Computed values

ωB97M-V with measured sublimation enthalpies and rev-vdW-DF2's formation energy of the solid predicts that the reaction NbCp(CO)4(g) + 11/3 SiH2I2(g) → NbSi2(s) + 5/3 SiI4(g) + 5/3 CH3CCH(g) + 4 CO(g) + 5/2 H2(g) + 2/3 HI(g) (remark: this method missed its lab check) has a ΔH(298 K) of reaction of 2.32 eV.

ωB97M(2) with measured sublimation enthalpies and rev-vdW-DF2's formation energy of the solid gives the reaction MoI4(g) + 6 SiH2I2(g) → MoSi2(s) + 4 SiI4(g) + 6 H2(g) (remark: the same calculation in ωB97M-V missed its lab check) a ΔH(298 K) of reaction of -3.95 eV.

CCSD(T) with measured sublimation enthalpies gives the reaction Rh(Me-amd)(CO)2(g) + N2H4(g) → Rh(s) + 4 HCN(g) + 2 CO(g) + 9/2 H2(g) (Me-amd: N,N'-dimethylacetamidinate) a ΔH(298 K) of reaction of 4.44 eV.

CCSD(T) with measured sublimation enthalpies gives the reaction Mo((CH3)3CN)2Cl2(g) + 5 HCOOH(g) → Mo(s) + 2 CH3CN(g) + 9 HCHO(g) + 2 HCl(g) + H2O(g) a ΔH(298 K) of reaction of 10.10 eV.

CCSD(T) with measured sublimation enthalpies gives the reaction Ru(dmpd)2(g) + 28 N2O(g) → Ru(s) + 14 CO2(g) + 11 H2(g) + 28 N2(g) (dmpd: 2,4-dimethylpentadienyl) a ΔH(298 K) of reaction of -83.25 eV.

ωB97M(2) with measured sublimation enthalpies gives the reaction Ir(C2H4)2Cp(g) + 25/4 O2(g) → Ir(s) + 2 C2H4(g) + 5 CO2(g) + 5/2 H2O(g) (remark: the same calculation in ωB97M-V missed its lab check) a ΔH(298 K) of reaction of -26.70 eV.

ωB97M(2) with measured sublimation enthalpies and rev-vdW-DF2's formation energy of the solid gives the reaction 3 IrCp(CO)2(g) + 5 SiH4(g) → Ir3Si5(s) + 3 CpH(g) + 6 CO(g) + 17/2 H2(g) (remark: the same calculation in ωB97M-V missed its lab check) a ΔH(298 K) of reaction of -1.04 eV.

ωB97M(2) with measured sublimation enthalpies and rev-vdW-DF2's formation energy of the solid gives the reaction 3 Rh(acac)3(g) + 4 SiH4(g) → Rh3Si4(s) + 9 CH3CCH(g) + 63/8 CH2CO(g) + 9/4 CO2(g) + 8 H2(g) + 45/8 H2O(g) (acac: acetylacetonate) (remark: the same calculation in ωB97M-V missed its lab check) a ΔH(298 K) of reaction of 18.95 eV.

ωB97M(2) with measured sublimation enthalpies and rev-vdW-DF2's formation energy of the solid predicts that the deposition of TaSi2(s) from TaF5(g) and 13/4 SiH3N(CH3)2(g), releasing 5/4 SiF4(g), 13/4 CH3NCH2(g) and 13/2 H2(g) (remark: the same calculation in ωB97M-V missed its lab check) has a ΔH(298 K) of reaction of 1.40 eV.

ωB97M(2) with measured sublimation enthalpies and rev-vdW-DF2's formation energy of the solid gives the reaction 3 IrF6(g) + 11/2 SiH2Cl2(g) → Ir3Si(s) + 9/2 SiF4(g) + 11 HCl(g) (remark: the same calculation in ωB97M-V missed its lab check) a ΔH(298 K) of reaction of -38.19 eV.

ωB97M-V with measured sublimation enthalpies and rev-vdW-DF2's formation energy of the solid predicts that the reaction 1/2 [NiCl2]2(g) + 1/2 Si3H8(g) → NiSi(s) + 1/2 SiCl4(g) + 2 H2(g) (remark: this method missed its lab check) has a ΔH(298 K) of reaction of -3.50 eV.

ωB97M-V with measured sublimation enthalpies gives the reaction 1/2 [Cu(Me-amd)]2(g) → Cu(s) + CH3CHNCH3(g) + HCN(g) + 1/2 H2(g) (Me-amd: N,N'-dimethylacetamidinate) (remark: this method missed its lab check) a ΔH(298 K) of reaction of 1.07 eV.

ωB97M-V with measured sublimation enthalpies and rev-vdW-DF2's formation energy of the solid predicts that the reaction 8 Al(CH3CH(CH2)CH3)3(g) + Ta(CH3)3Cl2(g) → Al3Ta(s) + 3 Al(CH3CH(CH2)CH3)2(CH3)(g) + 2 Al(CH3CH(CH2)CH3)2Cl(g) + 14 CH3C(CH2)CH3(g) + 7 H2(g) (remark: this method missed its lab check) has a ΔH(298 K) of reaction of 6.64 eV.

ωB97M-V with measured sublimation enthalpies and rev-vdW-DF2's formation energy of the solid gives Ni(PF3)4(g) + 6 SiH2I2(g) → NiSi2(s) + 4 SiHI3(g) + 4 PF3(g) + 4 H2(g) (remark: this method missed its lab check) a ΔH(298 K) of reaction of -0.28 eV.

ωB97M(2) with measured sublimation enthalpies and rev-vdW-DF2's formation energy of the solid gives the reaction 7 Al(CH3CH(CH2)CH3)3(g) + TiBr4(g) → Al3Ti(s) + 4 Al(CH3CH(CH2)CH3)2Br(g) + 13 CH3C(CH2)CH3(g) + 13/2 H2(g) (remark: the same calculation in ωB97M-V missed its lab check) a ΔH(298 K) of reaction of 6.71 eV.

ωB97M-V with measured sublimation enthalpies and rev-vdW-DF2's formation energy of the solid gives the reaction Co(CO)3(NO)(g) + 4 SiH2I2(g) → CoSi2(s) + 2 SiI4(g) + 3 CO(g) + 4 H2(g) + NO(g) (remark: this method missed its lab check) a ΔH(298 K) of reaction of -1.09 eV.

CCSD(T) with measured sublimation enthalpies and rev-vdW-DF2's formation energy of the solid predicts that the reaction Ti(N(CH3)2)4(g) + 4 SiH3Cl(g) → TiSi2(s) + 4 CH3NCH2(g) + 2 SiCl2(g) + 8 H2(g) has a ΔH(298 K) of reaction of 6.65 eV.

ωB97M-V with measured sublimation enthalpies and rev-vdW-DF2's formation energy of the solid gives the reaction Co(acac)2(g) + 3 AlH(CH3)2(g) → CoAl(s) + 2 AlH2(CH3)(g) + 2 CH2CCHCCH(g) + 4 CO(g) + 17/2 H2(g) (acac: acetylacetonate) (remark: this method missed its lab check) a ΔH(298 K) of reaction of 12.98 eV.

ωB97M-V with measured sublimation enthalpies and rev-vdW-DF2's formation energy of the solid gives the reaction 2 Ni(CH2CHCH2)2(g) + 6 Al(CH3)2Cl(g) → Ni2Al3(s) + 3 Al(CH3)Cl2(g) + 21/2 C2H2(g) + 13 H2(g) (remark: this method missed its lab check) a ΔH(298 K) of reaction of 20.49 eV.

ωB97M-V with measured sublimation enthalpies and rev-vdW-DF2's formation energy of the solid predicts that the reaction Co(CO)4(g) + SiH2I2(g) → CoSi(s) + 4 CO(g) + 2 HI(g) (remark: this method missed its lab check) has a ΔH(298 K) of reaction of -0.06 eV.

ωB97M(2) with measured sublimation enthalpies and rev-vdW-DF2's formation energy of the solid gives the reaction 7/2 [AlH(CH3)2]2(g) + 1/3 [CuCl]3(g) → CuAl2(s) + 4 Al(CH3)3(g) + Al(CH3)2Cl(g) + 7/2 H2(g) (remark: the same calculation in ωB97M-V missed its lab check) a ΔH(298 K) of reaction of 0.65 eV.

ωB97M-V with measured sublimation enthalpies and rev-vdW-DF2's formation energy of the solid predicts that the reaction WOCl4(g) + 5 SiH4(g) → WSi2(s) + 2 SiCl2(g) + SiO(g) + 10 H2(g) (remark: this method missed its lab check) has a ΔH(298 K) of reaction of -0.17 eV.